Formula, Case, Theory, Remark, Result
hydroxylated α-Al2O3(0001) with a bridging OH density of 15.3 nm⁻², "band of the O-H stretch of weakly hydrogen-bonded OH bonded to two Al (one mode per cell) at the reacting site after the step O-H* + Hf(MeCp)2Me(OMe) → O-Hf(MeCp)2(OMe)* + CH4, slab model with a cell area of 1.4 nm²", GGA-PBEsol, "not checked against measurements; the product may have lower forms; rough, from few k-points", total in-plane IR intensity per cell (both components added) 40 km/mol
low-cristobalite SiO2(101) (single-silanol coverage: 4.9 nm⁻²), "band of the O-H stretch of hydrogen-bonded OH bonded to Si (the lower in wavenumber of 2 such; one mode per cell) at the reacting site after the step O-HfCl3* + glycol → O-HfCl2(OCH2CH2OH)* + HCl (earlier: HfCl4 binds at O-H and loses Cl as HCl), slab model with a cell area of 1.6 nm²", r²SCAN+rVV10, not checked against measurements; the product may have lower forms, out-of-plane IR intensity per cell 260 km/mol
amorphous InGaZnO4 with 6.9 OH per nm², "band of the symmetric C-H stretch of CH3 bonded to C (one mode per cell) at the reacting site after the step O-H* + ZnEt2 → O-ZnEt* + C2H6, 1.2 nm² cell", GGA-PBEsol, "not checked against measurements; one small patch, and a learned potential made the glass; the product may have lower forms", out-of-plane IR intensity per cell 7.4 km/mol
bare TiN(100), "band of the antisymmetric Si-C stretch of CH3 bonded to Si (mixed with the rock of CH3 bonded to Si; N-Si stretch of Si bonded to three C and N; the higher in wavenumber of 2 such; one mode per cell) at the reacting site after the step SiMe3Cl → SiMe3* + Cl*, 1.2 nm² cell", GGA-PBEsol, not checked against measurements; the product may have lower forms, out-of-plane IR intensity per cell 1.7 km/mol
hydroxylated monoclinic ZrO2(-111) (bridging OH density 4.5 nm⁻²), "band of the Hf-O stretch of O bonded to Hf and three Zr (mixed with the Zr-O stretch of O bonded to Hf and three Zr; Zr-O stretch of O bonded to Hf and Zr; one mode per cell) at the reacting site before the step O-H* + O-HfCl3* → (O)2HfCl2* + HCl (earlier: HfCl4 binds at O-H and loses Cl as HCl), slab model with a cell area of 1.3 nm²", r²SCAN+rVV10, "not checked against measurements; less sure, as it couples to atoms that were held", out-of-plane IR intensity per cell 62 km/mol
bare Ru(0001), "band of the umbrella of CH3 bonded to O (one mode per cell) at the reacting site before the step OMe* + H* → MeOH (earlier: MeOH dissociates at a bond to H), 1.0 nm² cell", GGA-PBEsol, not checked against measurements, out-of-plane IR intensity per cell 1.6 km/mol
2×1-reconstructed (100) face of silicon with one hydrogen atom chemisorbed on every dimer atom, "band of the C-H stretch of CH bonded to two C and Hf (5 modes per cell) at the reacting site after the step Si-H* + HfCp(NMe2)3 → Si-Hf(C5H5)(NMe2)2* + HNMe2, slab model with a cell area of 1.2 nm²", r²SCAN+rVV10, not checked against measurements; the product may have lower forms, out-of-plane IR intensity per cell 2.0 km/mol
bare Rh(111), "band of the antisymmetric deformation of CH3 bonded to two Rh (the lower in wavenumber of 2 such; one mode per cell) at the reacting site after the step OMe* → O* + CH3* (earlier: OMe is adsorbed alone), 1.0 nm² cell", r²SCAN+rVV10, not checked against measurements; the product may have lower forms, out-of-plane IR intensity per cell 0.1 km/mol
bare Ir(111), "band of the symmetric Mo-F stretch of F bonded to Mo (one mode per cell) at the reacting site after the step MoF6 → MoF5* + F*, 1.0 nm² cell", GGA-PBEsol, not checked against measurements; the product may have lower forms, out-of-plane IR intensity per cell 81 km/mol
bare molybdenum (110) substrate, "band of the wag of CH2 bonded to two Mo and N (mixed with the rock of CH3 bonded to N; one mode per cell) at the reacting site after the step NMe2* → MeN=CH2* + H* (earlier: NMe2 is adsorbed alone), slab model with a cell area of 1.1 nm²", rev-vdW-DF2, not checked against measurements; the product may have lower forms, out-of-plane IR intensity per cell 0.0 km/mol
clean β-Si3N4(0001) surface, "band of the umbrella of CH3 bonded to N (mixed with the antisymmetric deformation of CH3 bonded to N; one mode per cell) at the reacting site after the step SiMe3(NMe2) → SiMe3* + NMe2*, slab model with a cell area of 1.5 nm²", rev-vdW-DF2, not checked against measurements; the product may have lower forms, out-of-plane IR intensity per cell 2.5 km/mol
"hydroxylated tetragonal SrTiO3(001), SrO-ended, with 3.3 OH that bridge two Sr and 3.3 lattice OH per nm²", "band of the Ti-O stretch of OH bonded to two Sr and Ti (mixed with the symmetric Sr-O stretch of OH bonded to two Sr and Ti; skeletal bend at OH bonded to two Sr and Ti; 3 modes per cell), slab model with a cell area of 1.2 nm²", GGA-PBEsol, "not checked against measurements; the real surface's full reconstruction is left out; less sure, as it couples to atoms that were held", out-of-plane IR intensity per cell 3.5 km/mol
hydroxylated monoclinic HfO2(001) (bridging OH density 7.6 nm⁻²), "band of the O-H stretch of hydrogen-bonded OH bonded to two Hf (the higher in wavenumber of 2 such; one mode per cell) at the reacting site after the step O-H* + O-HfCl3* → (O)2HfCl2* + HCl (earlier: HfCl4 binds at O-H and loses Cl as HCl; one surface proton had also moved), slab model with a cell area of 1.1 nm²", GGA-PBEsol, not checked against measurements; the product may have lower forms, out-of-plane IR intensity per cell 2.2 km/mol
otherwise clean Si0.25Ge0.75(001)-2×1, "band of the Si-H stretch of SiH bonded to three Ge (one mode per cell) at the reacting site before the step H* + H* → H2(g) (at neighbouring atoms of two dimers in one row (Si-H and Si-H)), slab model with a cell area of 2.5 nm²", GGA-PBEsol, "not checked against measurements; rough, from few k-points", total in-plane IR intensity per cell (both components added) 28 km/mol
AlN(10-10) with all Al on-top sites singly occupied by NH2 and all N on-top sites by H, "band of the rock of NH2 bonded to Al (mixed with the wag of NH2 bonded to Al and Hf; the higher in wavenumber of 2 such; 2 modes per cell) at the reacting site before the step N-H* + N-Hf(NH2)3* → (N)2Hf(NH2)2* + NH3 (earlier: HfCl4 binds at N-H and loses Cl as HCl, then NH3 replaces the grafted group's Cl with NH2, releasing HCl (three times)), slab model with a cell area of 0.9 nm²", rev-vdW-DF2, not checked against measurements, out-of-plane IR intensity per cell 38 km/mol